Computed values

Within HSE06@PBE, CdZn2S2Se(100) (space group #44) (film thickness 7.9 Å) is found to have a calculated Eg (direct) of 2.904 eV.
Within PBE, Si2GeC (space group P-4m2) is found to have a mean density of states in a window of roughly ±0.4 eV centred on EF of 0.190 states/eV per atom.